{"formula": "Mn3ReHf2", "sg": "No. 166", "xc": "PBEsol", "remark": "without LO-TO splitting", "highest Γ-point phonon frequency [cm-1]": 341}
{"formula": "ZrPbSe3", "sg": "No. 62", "xc": "PET-OMAD-S (machine-learned potential)", "remark": "without LO-TO splitting", "highest Γ-point phonon frequency [cm-1]": 243}